DFT results

| formula | space group | method | result |
|---|---|---|---|
| rhombohedral Ir3MgSi7 | R-3c | DFT (r2SCAN) | solar absorption efficiency of a flat surface 57 %; −ε′/ε″ (350 nm) 0.00; 350 nm reflectivity 47 %; visible light transmittance of a film 10 nm thick 29 %; reflectance difference between polarizations at 350 nm 8 points; principal plasma energy ratio ħω_p,mid/ħω_p,max 0.99 |
| orthorhombic CaIn2Rh | Cmcm | DFT (r2SCAN) | solar absorption efficiency of a flat surface 39 %; −ε′/ε″ (633 nm) 0.36; 633 nm reflectivity 56 %; visible light transmittance of a film 10 nm thick 36 %; reflectance difference between polarizations at 633 nm 20 points; principal plasma energy ratio ħω_p,mid/ħω_p,max 0.95 |
| Hf2Sb3Te | Cm | r²SCAN+rVV10 | solar absorption efficiency of a flat surface 53 %; −ε′/ε″ (800 nm) 0.00 |
| orthorhombic LuPdZn | Pnma | r²SCAN+rVV10 | solar absorption efficiency of a flat surface 37 %; −ε′/ε″ (633 nm) 0.35; 633 nm reflectivity 63 %; visible light transmittance of a film 10 nm thick 28 %; reflectance difference between polarizations at 633 nm 15 points |
| hexagonal BaCu2Si | P6_3/mmc | r²SCAN+rVV10 | solar absorption efficiency of a flat surface 46 %; −ε′/ε″ (633 nm) 0.48; 633 nm reflectivity 58 %; visible light transmittance of a film 10 nm thick 44 %; reflectance difference between polarizations at 633 nm 28 points; principal plasma energy ratio ħω_p,mid/ħω_p,max 1 |
| orthorhombic Mg2NiY | Cmcm | DFT (r2SCAN) | solar absorption efficiency of a flat surface 30 %; −ε′/ε″ (633 nm) 0.73; 633 nm reflectivity 69 %; visible light transmittance of a film 10 nm thick 25 %; reflectance difference between polarizations at 633 nm 10 points; ⟨ε2^inter⟩ (λ = 800–2500 nm) 49.1 |
| orthorhombic BRh2 | Pnma | DFT (r2SCAN) | solar absorption efficiency of a flat surface 36 %; −ε′/ε″ (250 nm) 0.00; 250 nm reflectivity 38 %; visible light transmittance of a film 10 nm thick 18 %; reflectance difference between polarizations at 250 nm 8 points; principal plasma energy ratio ħω_p,mid/ħω_p,max 0.96 |
| trigonal LuP2Pt2Sr | P-3m1 | DFT (r2SCAN) | solar absorption efficiency of a flat surface 48 %; −ε′/ε″ (532 nm) 0.09; 532 nm reflectivity 42 %; visible light transmittance of a film 10 nm thick 49 %; reflectance difference between polarizations at 532 nm 28 points; principal plasma energy ratio ħω_p,mid/ħω_p,max 1 |